gaseous RuH(PF3)4, name: hydridotetrakis(trifluorophosphine)ruthenium by G0W0@ωB97X-D3(BJ)//ωB97X-D3(BJ) (remark: not checked against measurements) => binding energy of occupied level 1 (counted from the highest, with levels of like energy grouped) 8.0 eV, binding energy of occupied level 2 (counted from the highest, with levels of like energy grouped) 10.4 eV, binding energy of occupied level 3 (counted from the highest, with levels of like energy grouped) 10.6 eV, binding energy of occupied level 4 (counted from the highest, with levels of like energy grouped) 10.6 eV, binding energy of occupied level 5 (counted from the highest, with levels of like energy grouped) 10.9 eV, binding energy of occupied level 6 (counted from the highest, with levels of like energy grouped) 11.2 eV
gaseous MoCl3(NCMe)2, name: bis(acetonitrile)trichloromolybdenum by G0W0@ωB97X-D3(BJ)//ωB97X-D3(BJ) (remark: not checked against measurements) => binding energy of occupied level 1 (counted from the highest, with levels of like energy grouped) 6.7 eV, binding energy of occupied level 2 (counted from the highest, with levels of like energy grouped) 7.6 eV, binding energy of occupied level 3 (counted from the highest, with levels of like energy grouped) 7.8 eV, binding energy of occupied level 4 (counted from the highest, with levels of like energy grouped) 9.5 eV, binding energy of occupied level 5 (counted from the highest, with levels of like energy grouped) 9.9 eV, binding energy of occupied level 6 (counted from the highest, with levels of like energy grouped) 10.4 eV